ordered InAs0.75P0.25 (space group No. 215) by PET-MAD-S 1.6 (machine-learned potential) → volume per atom 27.7 Å^3/atom
InAl3Ga2N6 (space group No. 6) by PBE → volume per atom 11.8 Å^3/atom
luzonite-type In0.25Ga0.75N by SevenNet-l3i5 (machine-learned potential) → volume per atom 12.8 Å^3/atom
ThAl3 (space group P63/mmc) by LDA → volume per atom 20.5 Å^3/atom
Cd2HgS3 (space group Cmc21) by PBEsol → volume per atom 25.0 Å^3/atom
WMoSe3Te (space group Pmn21) by PET-OMat-S+D3(BJ) (machine-learned potential) → volume per atom 21.1 Å^3/atom
Mo6C5 (space group No. 12) by r2SCAN → volume per atom 11.4 Å^3/atom
ordered Cd0.75Zn0.25S (space group No. 215) by PBEsol+U → volume per atom 23.4 Å^3/atom